Calculated properties

Task: estimate the r2SCAN+rVV10, from the Fermi surface result for the calcium lead nitride Ca3PbN (Pnma).
Answer: mean plasma frequency 3.03 eV

Q: What does r2SCAN+rVV10, from the Fermi surface give for La2GeCl2 (C2/m)?
A: The mean plasma frequency is 2.07 eV.

Task: estimate the r2SCAN, from the Fermi surface result for Ta2AlC MAX phase (P63/mmc).
Answer: mean plasma frequency 5.07 eV

Q: What does r2SCAN+rVV10, from the Fermi surface give for PtBe12 (I4/mmm)?
A: The mean plasma frequency is 4.20 eV.

Q: What does r2SCAN+rVV10, from the Fermi surface give for MgRhH (I4/mmm)?
A: The mean plasma frequency is 3.85 eV.

Q: What does r2SCAN, from the Fermi surface give for Rb2Au2Cd (C2/c)?
A: The mean plasma frequency is 3.30 eV.

Q: What does r2SCAN, from the Fermi surface give for L21 ScPd2Ga?
A: The mean plasma frequency is 6.01 eV.

Q: What does r2SCAN, from the Fermi surface give for AuTh2ON (I-4m2)?
A: The mean plasma frequency is 3.77 eV.